{"compound": "Ag₂HgSiTe₄", "space_group": "I4̄2m", "method": "HSE06", "calculated electronic band gap [eV]": 0.67}
{"compound": "V2C", "space_group": "P-31m", "method": "r2SCAN", "calculated electronic band gap [eV]": 0.00, "experimental value": "VC0.5 (alloy, orthorhombic, Pbcn): band gap = 0 eV (a metal, no gap)"}
{"compound": "SrCaLaBiO₆", "space_group": "P2₁", "method": "an optimally tuned hybrid with spin-orbit coupling", "calculated electronic band gap [eV]": 4.65}
{"compound": "NaCuTe", "space_group": "P4/nmm", "method": "HSE06+D3", "calculated electronic band gap [eV]": 1.97}
{"compound": "Ti₄NbC₄", "space_group": "C2/m", "method": "r2SCAN", "calculated electronic band gap [eV]": 0.00}
{"compound": "L10 MnIr", "method": "r2SCAN", "calculated electronic band gap [eV]": 0.00}
{"compound": "MgSn2Bi2", "space_group": "Cmc21", "method": "r²SCAN+rVV10", "calculated electronic band gap [eV]": 0.00}
{"compound": "sodium perchlorate", "space_group": "Pnma", "method": "HSE06", "calculated electronic band gap [eV]": 7.66}
{"compound": "KCuTe", "space_group": "P6₃/mmc", "method": "HSE06", "calculated electronic band gap [eV]": 1.61}
{"compound": "Sr₃Al₂P₄", "space_group": "C2/c", "method": "HSE06", "calculated electronic band gap [eV]": 1.97}
{"compound": "Ti₈ON₄", "space_group": "P4̄m2", "method": "r2SCAN", "calculated electronic band gap [eV]": 0.00}
{"compound": "YAgIn2", "space_group": "P4/mmm", "method": "r2SCAN", "calculated electronic band gap [eV]": 0.00}
{"compound": "ScInS3", "space_group": "R3m", "method": "HSE06", "calculated electronic band gap [eV]": 2.47}
{"compound": "Cs5Te3", "space_group": "I4/m", "method": "G0W0 with spin-orbit coupling", "calculated electronic band gap [eV]": 2.18}
{"compound": "Na₃Cu₂GaO₆", "space_group": "C2/m", "method": "r2SCAN", "calculated electronic band gap [eV]": 0.93}
{"compound": "CoSeCl", "space_group": "C2/m", "method": "HSE06", "calculated electronic band gap [eV]": 2.14}
{"compound": "Zr₃Sn₇O₂₀", "space_group": "Cmmm", "method": "DD-r²SCANH with spin-orbit coupling", "calculated electronic band gap [eV]": 5.07}
{"compound": "ordered CuAlTe₁.₅S₀.₅", "space_group": "C2", "method": "HSE06", "calculated electronic band gap [eV]": 2.10}
{"compound": "Al₂Si₂O₇", "space_group": "P2₁/c", "method": "HSE06", "calculated electronic band gap [eV]": 7.08}
{"compound": "Ge₂Sb₂Se₅", "space_group": "P3̄m1", "method": "r²SCANh", "calculated electronic band gap [eV]": 0.78}
{"compound": "Mn₂Fe₃Ga₃", "space_group": "Pmmm", "method": "r2SCAN", "calculated electronic band gap [eV]": 0.00}
{"compound": "TiWTc₂", "space_group": "Fm3̄m", "method": "r2SCAN", "calculated electronic band gap [eV]": 0.00}
{"compound": "TaNbO₅", "space_group": "Pnma", "method": "DD-r²SCANH with spin-orbit coupling", "calculated electronic band gap [eV]": 5.02}
{"compound": "AgMgInSe₃", "space_group": "C222₁", "method": "HSE06", "calculated electronic band gap [eV]": 1.68}